Simulation summary

At the r2SCAN+SOC level, a Rh atom occupying an Al lattice site in AlB$_{2}$ (P6/mmm) (site fraction 1/18) shows a density of states within about 0.4 eV of the Fermi level of 0.133 states/eV per atom.